Simulation summary

trigonal Pt₂S₃Se (space group P3m1) was studied in optB88-vdW, where its formation energy equals -0.5 eV/atom.

Within GGA-PBEsol, tetragonal AlScLa₂O₆ (space group P4/mmm) is found to have a formation energy of -3.4 eV/atom.

orthorhombic GaInAsSb (space group Ima2) was studied in PET-OMAD-S (machine-learned potential), where its formation energy equals -0.1 eV/atom.

YTe (space group P-6m2) was studied in PET-OMAD-S (machine-learned potential), where its formation energy equals -1.4 eV/atom.